| crystal | symmetry | case | method | result |
|---|---|---|---|---|
| Cd3SSe3Sn | R3m | under an applied pressure of 0.5 GPa | GGA-PBEsol | atomic volume 22.4 Å³ per atom |
| GaNbO4 | P2_12_12 | with the lattice vectors of AlNbO4 | HSE | calculated Eg 3.72 eV |